Simulation summary

Within rev-vdW-DF2, Al(CH3)2F* → Al(CH3)2* + F* on Al/Co-terminated CoAl(110) is found to have a stretched Al-F bond length in the TS geometry (bond breaking) of 2.72 Å, a TS imaginary mode frequency with a frozen slab (absolute value) of 73 cm^-1, a total net Bader charge of the adsorbed species in the TS geometry of -0.27 e and a zero-point energy correction to the forward activation energy of -0.02 eV.

AlH(CH3)F* → AlH(CH3)* + F* on Al/Rh-terminated RhAl(110) was studied in rev-vdW-DF2 (remark: the saddle has no imaginary mode on a rigid slab), where its stretched Al-F bond length in the TS geometry (bond breaking) equals 3.17 Å, its total net Bader charge of the adsorbed species in the TS geometry equals -0.01 e and its zero-point energy correction to the forward activation energy equals -0.03 eV.